Computed values

Within HISS, CeZnIn in P63/mmc is found to have a DOS near E_F (about ±0.2 eV) of 0.488 states/eV per atom, a spin polarisation in the vicinity of the Fermi level of 31.98 % and a largest local magnetic moment (spin contribution) of 1.121 μB.